DFT results

Crystal  Symmetry  Case  Method  Remark  Result
anatase-type TiO₂ containing 1 interstitial H and 1 Ti-site Dy for every 16 formula units  -  lowest arrangement found, stress-free, space group Pm, the ideal anatase cell's axes a ≤ b, single domain at 0 K and fixed strain  r2SCAN+rVV10 with PBEsol's Born charges and ε∞  this method missed its lab check; functionals disagree on whether it's polar  orientationally averaged static dielectric constant 44.9; static dielectric constant ε0 in the a direction 54.5; b-axis static dielectric constant 52.9; zero-frequency relative permittivity for E ∥ c 27.1
[Co(C₂HO₄)(H₂O)₅]2+ in water  -  octahedral, singlet, ligand bound by 1 carboxyl O, protonated at carboxyl O; ligand, in any protonation state: oxalate  ωB97M-V/SMD//B3LYP-D4 with no outer waters  -  energy of the highest occupied molecular orbital -11.112 eV; LUMO energy (may be a diffuse state) -1.263 eV; gas-to-solution transfer energy (continuum solvent model) -1028.3 kJ mol⁻¹; μ (center-of-mass origin) 21.99 D
reaction Co(acac)3* → Co(acac)2* + acac* on Si-terminated CoSi2(111) precovered with 16.1 Si per nm²  -  1.49 nm² cell, acac: acetylacetonate  RPBE//rev-vdW-DF2  the barrier may be far too high, as the path may not begin at the reactant's lowest pose; DFT didn't follow the whole path; it binds differently on the clean surface; the clean surface's value is doubtful  transition-state destabilization relative to the clean surface, both energies referenced to the gas (positive = less stable) 0.35 eV
unmodified platinum (111)  -  ordered monolayer of the thiol C10H5F17S (R-SH → RS* + ½ H2, R = 1H,1H,2H,2H-perfluorodecyl), 3.75 molecules per nm², 1 per cell  rev-vdW-DF2  this kind of calculation missed its lab check  z_max(molecules) − z_max(uncoated surface), excluding H atoms 15.5 Å
one Rh atom on free-standing monolayer 1T-ZrS2 with two S vacancies, one in each face and as close as they can be  -  -  RPBE on r2SCAN+rVV10 geometries  not checked against measurements; the empty opening is metastable; assumes that the spin changes freely; leaving the opening costs more  energy barrier for passing through the monolayer from its lowest-energy site 1.07 eV
α-cristobalite SiO₂(101) surface with 4.9 single silanol groups per nm²  -  band of the antisymmetric C-H stretch of CH3 bonded to Si (6 modes per cell) at the reacting site before the step O-SiMe3* + Si2Cl6 → O-Si(SiCl3)Cl2* + SiMe3Cl (earlier: SiMe3(NMe2) binds at O-H and loses NMe2 as HNMe2; SiCl3 = trichlorosilyl), 1.6 nm² cell  DFT (PBEsol)  not checked against measurements  surface-normal component of the infrared intensity per cell 7.8 km/mol
Ru  P63/mmc  cleavage through a sheet of Mn on Ru sites in the (0001) plane, 3.95 Mn per nm² or 1 per 4 primitive cells of the plane, neutral cell, cut between atomic planes 2.13 Å apart  r2SCAN meta-GGA  r2SCAN probably overstates the clean faces' magnetism  maximum atomic moment m_max at a rigid cleavage opening of 2.2 Å 3.67 Bohr magnetons; maximum local magnetic moment at large rigid separation 3.67 Bohr magnetons
amorphous In-Ga-O with In:Ga = 1:2  -  In atom (bonded to 4 O; to 5 O without the defect; 2.53 Å from the defect) at an O vacancy (charge 0; the missing O was bonded to 2 In and 1 Ga; nearest metals In at 1.8 Å, Ga at 1.8 Å, In at 2.5 Å, Ga at 3.6 Å and Ga at 3.6 Å)  r2SCAN meta-GGA  such values missed their lab check, which had only other elements; a learned potential made the glass  indium-115 quadrupolar coupling C_Q -335 MHz; quadrupolar asymmetry parameter ηQ 0.79